Formula; Symmetry; Method; Remark; Result
SnBe2GeAs4; I-4, tetragonal; r²SCAN + spin-orbit coupling; The undoped crystal's own electrons and holes change the coefficient by 10 μV/K or more up to 10¹⁸ per cm³ at 900 K, and the second set's often at heavier doping and lower temperature too. Those values hang on the gap, and on giving electrons and holes the same relaxation time. r2SCAN usually makes a gap too narrow. HSE06 gives these bands a gap of 1.19 eV; "number density of carriers of each sign without doping at 600 K 9.6e+15 per cm³; number density of carriers of each sign without doping at 900 K 3.4e+17 per cm³"
MoGa2O6; P42/mnm, tetragonal; r²SCAN + spin-orbit coupling; The undoped crystal's own electrons and holes change the coefficient by 10 μV/K or more up to 10¹⁸ per cm³ at 900 K, and the second set's often at heavier doping and lower temperature too. Those values hang on the gap, and on giving electrons and holes the same relaxation time. r2SCAN usually makes a gap too narrow. HSE06 gives these bands a gap of 2.00 eV; "number density of carriers of each sign without doping at 600 K 6.1e+15 per cm³; number density of carriers of each sign without doping at 900 K 3.1e+17 per cm³"
Al2SrGe2; P-3m1, trigonal; r²SCAN + spin-orbit coupling; The undoped crystal's own electrons and holes change the coefficient by 10 μV/K or more up to 10²⁰ per cm³ at 300 K, up to 10²⁰ at 600 K and up to 10²⁰ at 900 K, and the second set's often at heavier doping and lower temperature too. Those values, of which some even have their sign reversed, hang on the overlap, and on giving electrons and holes the same relaxation time. r2SCAN can close a real gap. HSE06 gives these bands no gap; "number density of carriers of each sign without doping at room temperature 7e+19 per cm³; number density of carriers of each sign without doping at 600 K 1e+20 per cm³; number density of carriers of each sign without doping at 900 K 1.5e+20 per cm³"
tungsten trioxide; Pbcm, orthorhombic; r²SCAN + spin-orbit coupling; -; number density of carriers of each sign without doping at 900 K 3.6e+15 per cm³
ZnGeAsP; I212121, orthorhombic; HSE06 + spin-orbit coupling; -; number density of carriers of each sign without doping at 900 K 3.8e+15 per cm³
hafnium pentatelluride; Cmcm, orthorhombic; HSE06 + spin-orbit coupling; -; "number density of carriers of each sign without doping at room temperature 1.5e+18 per cm³; number density of carriers of each sign without doping at 600 K 1.3e+19 per cm³; number density of carriers of each sign without doping at 900 K 3.8e+19 per cm³"
InAlAs2; R3m; HSE06 + spin-orbit coupling; -; number density of carriers of each sign without doping at 900 K 4.8e+15 per cm³
Rh3DyC; Pm-3m, cubic; r²SCAN + spin-orbit coupling; The undoped crystal's own electrons and holes change the coefficient by 10 μV/K or more up to 10²⁰ per cm³ at 300 K, up to 10²⁰ at 600 K and up to 10²¹ at 900 K, and the second set's often at heavier doping and lower temperature too. Those values, of which some even have their sign reversed, hang on the overlap, and on giving electrons and holes the same relaxation time. r2SCAN can close a real gap. In the DFT code and without spin-orbit coupling, HSE06 gives these bands no gap; "number density of carriers of each sign without doping at room temperature 6.9e+20 per cm³; number density of carriers of each sign without doping at 600 K 7.2e+20 per cm³; number density of carriers of each sign without doping at 900 K 8.6e+20 per cm³"
anti-Ruddlesden-Popper Sr4P2O; I4/mmm, tetragonal; r²SCAN + spin-orbit coupling; -; number density of carriers of each sign without doping at 900 K 6.4e+15 per cm³
Sn2CdBeAs4; I-42m, tetragonal; r²SCAN + spin-orbit coupling; The undoped crystal's own electrons and holes change the coefficient by 10 μV/K or more up to 10¹⁹ per cm³ at 600 K and up to 10²⁰ at 900 K, and the second set's often at heavier doping and lower temperature too. Those values, of which some even have their sign reversed, hang on the gap, and on giving electrons and holes the same relaxation time. r2SCAN usually makes a gap too narrow. HSE06 gives these bands a gap of 0.60 eV; "number density of carriers of each sign without doping at room temperature 3.2e+16 per cm³; number density of carriers of each sign without doping at 600 K 1.4e+18 per cm³; number density of carriers of each sign without doping at 900 K 6.9e+18 per cm³"
MgSc2HfN4; P2/m; r²SCAN + spin-orbit coupling; The undoped crystal's own electrons and holes change the coefficient by 10 μV/K or more up to 10¹⁸ per cm³ at 300 K, up to 10²⁰ at 600 K and up to 10²⁰ at 900 K, and the second set's often at heavier doping and lower temperature too. Those values, of which some even have their sign reversed, hang on the gap, and on giving electrons and holes the same relaxation time. r2SCAN usually makes a gap too narrow. HSE06 gives these bands a gap of 0.72 eV; "number density of carriers of each sign without doping at room temperature 5.9e+17 per cm³; number density of carriers of each sign without doping at 600 K 8.4e+18 per cm³; number density of carriers of each sign without doping at 900 K 2.8e+19 per cm³"
AuNaSe2; P21/c, monoclinic; HSE06 + spin-orbit coupling; -; number density of carriers of each sign without doping at 900 K 2.7e+16 per cm³
CdHg2SeS2; Cmc21, orthorhombic; r²SCAN + spin-orbit coupling; The undoped crystal's own electrons and holes change the coefficient by 10 μV/K or more up to 10¹⁹ per cm³ at 600 K and up to 10²⁰ at 900 K, and the second set's often at heavier doping and lower temperature too. Those values, of which some even have their sign reversed, hang on the gap, and on giving electrons and holes the same relaxation time. r2SCAN usually makes a gap too narrow. HSE06 gives these bands a gap of 0.79 eV; "number density of carriers of each sign without doping at room temperature 1.3e+16 per cm³; number density of carriers of each sign without doping at 600 K 6.3e+17 per cm³; number density of carriers of each sign without doping at 900 K 3.1e+18 per cm³"
In2CuAgS4; I-42m, tetragonal; r²SCAN + spin-orbit coupling; The undoped crystal's own electrons and holes change the coefficient by 10 μV/K or more up to 10¹⁹ per cm³ at 600 K and up to 10²⁰ at 900 K, and the second set's often at heavier doping and lower temperature too. Those values, of which some even have their sign reversed, hang on the gap, and on giving electrons and holes the same relaxation time. r2SCAN usually makes a gap too narrow. HSE06 gives these bands a gap of 1.09 eV; "number density of carriers of each sign without doping at room temperature 1.8e+16 per cm³; number density of carriers of each sign without doping at 600 K 1.1e+18 per cm³; number density of carriers of each sign without doping at 900 K 6.1e+18 per cm³"
Ag3NSeO3; R3c, rhombohedral; r²SCAN + spin-orbit coupling; The undoped crystal's own electrons and holes change the coefficient by 10 μV/K or more up to 10¹⁹ per cm³ at 900 K, and the second set's often at heavier doping and lower temperature too. Those values, of which some even have their sign reversed, hang on the gap, and on giving electrons and holes the same relaxation time. r2SCAN usually makes a gap too narrow. HSE06 gives these bands a gap of 1.84 eV; "number density of carriers of each sign without doping at 600 K 2.3e+16 per cm³; number density of carriers of each sign without doping at 900 K 8.3e+17 per cm³"
SnBi4S7; P-3m1, trigonal; HSE06 + spin-orbit coupling; -; "number density of carriers of each sign without doping at room temperature 2.3e+15 per cm³; number density of carriers of each sign without doping at 600 K 8.8e+17 per cm³; number density of carriers of each sign without doping at 900 K 7.6e+18 per cm³"
ZnSr2As2; Cmc21, orthorhombic; r²SCAN + spin-orbit coupling; The undoped crystal's own electrons and holes change the coefficient by 10 μV/K or more up to 10¹⁸ per cm³ at 900 K, and the second set's often at heavier doping and lower temperature too. Those values hang on the gap, and on giving electrons and holes the same relaxation time. r2SCAN usually makes a gap too narrow. HSE06 gives these bands a gap of 1.12 eV; "number density of carriers of each sign without doping at 600 K 3.5e+15 per cm³; number density of carriers of each sign without doping at 900 K 1.4e+17 per cm³"
Rh2TeO6; P42/mnm; r²SCAN + spin-orbit coupling; The undoped crystal's own electrons and holes change the coefficient by 10 μV/K or more up to 10²⁰ per cm³ at 300 K, up to 10²¹ at 600 K and up to 10²¹ at 900 K, and the second set's often at heavier doping and lower temperature too. Those values, of which some even have their sign reversed, hang on the gap, and on giving electrons and holes the same relaxation time. r2SCAN usually makes a gap too narrow. HSE06 gives these bands a gap of 1.51 eV; "number density of carriers of each sign without doping at room temperature 2.5e+19 per cm³; number density of carriers of each sign without doping at 600 K 1.9e+20 per cm³; number density of carriers of each sign without doping at 900 K 4.7e+20 per cm³"
SnMgAg2Te4; I-4, tetragonal; r²SCAN + spin-orbit coupling; The undoped crystal's own electrons and holes change the coefficient by 10 μV/K or more up to 10¹⁸ per cm³ at 600 K and up to 10¹⁹ at 900 K, and the second set's often at heavier doping and lower temperature too. Those values, of which some even have their sign reversed, hang on the gap, and on giving electrons and holes the same relaxation time. r2SCAN usually makes a gap too narrow. HSE06 gives these bands a gap of 0.89 eV; "number density of carriers of each sign without doping at room temperature 2.2e+14 per cm³; number density of carriers of each sign without doping at 600 K 1.6e+17 per cm³; number density of carriers of each sign without doping at 900 K 2.3e+18 per cm³"
Ag2ZnSnTeS3; Cm; r²SCAN + spin-orbit coupling; The undoped crystal's own electrons and holes change the coefficient by 10 μV/K or more up to 10¹⁹ per cm³ at 600 K and up to 10²⁰ at 900 K, and the second set's often at heavier doping and lower temperature too. Those values, of which some even have their sign reversed, hang on the gap, and on giving electrons and holes the same relaxation time. r2SCAN usually makes a gap too narrow. HSE06 gives these bands a gap of 0.89 eV; "number density of carriers of each sign without doping at room temperature 1.2e+16 per cm³; number density of carriers of each sign without doping at 600 K 1.1e+18 per cm³; number density of carriers of each sign without doping at 900 K 6.8e+18 per cm³"
tetraarsenic triselenide; R-3m, rhombohedral; HSE06 + spin-orbit coupling; -; "number density of carriers of each sign without doping at room temperature 7.9e+17 per cm³; number density of carriers of each sign without doping at 600 K 1e+19 per cm³; number density of carriers of each sign without doping at 900 K 3.3e+19 per cm³"
MoN2; P-6m2; r²SCAN + spin-orbit coupling; The undoped crystal's own electrons and holes change the coefficient by 10 μV/K or more up to 10¹⁸ per cm³ at 900 K, and the second set's often at heavier doping and lower temperature too. Those values hang on the gap, and on giving electrons and holes the same relaxation time. r2SCAN usually makes a gap too narrow. HSE06 gives these bands a gap of 1.17 eV; "number density of carriers of each sign without doping at 600 K 4e+15 per cm³; number density of carriers of each sign without doping at 900 K 2.3e+17 per cm³"
Cu4Mo5O17; P-1; r²SCAN + spin-orbit coupling; "The undoped crystal's own electrons and holes change the coefficient by 10 μV/K or more up to 10¹⁸ per cm³ at 600 K and up to 10²⁰ at 900 K, and the second set's often at heavier doping and lower temperature too. Those values, of which some even have their sign reversed, hang on the gap, and on giving electrons and holes the same relaxation time. r2SCAN usually makes a gap too narrow. HSE06 gives these bands a gap of 1.66 eV; The holes are so heavy that they may hop rather than move in bands, which the calculation assumes"; "number density of carriers of each sign without doping at 600 K 2.8e+17 per cm³; number density of carriers of each sign without doping at 900 K 8.9e+18 per cm³"
MgIn2Te4; I-4; r²SCAN + spin-orbit coupling; -; number density of carriers of each sign without doping at 900 K 7.8e+15 per cm³